Simulation summary

According to r2SCAN+rVV10, an intact C–O bond near the interface between SiO2 and 4H-SiC(1-100) (0.4 Å into the amorphous SiO2 from interface 1, total charge 0, reaction: C-O + HF → C-F + H-O) (remark: one path at one site in one model; may include a change elsewhere in the stack; not checked against measurements) has an activation barrier in the forward direction of 1.86 eV, a back-reaction barrier, E_b,rev of 0.74 eV and an energy difference between final and initial states, E_f − E_i of 1.12 eV.